When GaN doped with mercury is calculated with VASP (PBE+U), the radiative electron capture coefficient is 0.365 10⁻¹³ cm³/s. When Al₁₂Ga₂₄N₃₆ doped with barium is calculated with HSE06 momentum matrix elements and transition energies, the radiative electron capture coefficient is 0.176 10⁻¹³ cm³/s. When the Hg-S defect in Ga₃₂In₄N₃₆ is calculated with HSE06 momentum matrix elements and transition energies, the radiative electron capture coefficient is 4.17 10⁻¹³ cm³/s. When Al₂₁Ga₉In₆N₃₆ doped with carbon is calculated with HSE06 momentum matrix elements and transition energies, the radiative electron capture coefficient is 0.251 10⁻¹³ cm³/s. When the Li-O defect in Al₉Ga₂₇N₃₆ is calculated with HSE06 momentum matrix elements and transition energies, the radiative electron capture coefficient is 0.263 10⁻¹³ cm³/s. When Ba in Al16Ga20N36 is calculated with HSE06 momentum matrix elements and transition energies, the radiative electron capture coefficient is 0.187 10⁻¹³ cm³/s. When the C-Si defect in Al₂₄Ga₁₂N₃₆ is calculated with HSE06 momentum matrix elements and transition energies, the radiative electron capture coefficient is 4.78 10⁻¹³ cm³/s. When Al₁₈Ga₁₂In₆N₃₆ doped with mercury is calculated with HSE06 momentum matrix elements and transition energies, the radiative electron capture coefficient is 0.425 10⁻¹³ cm³/s.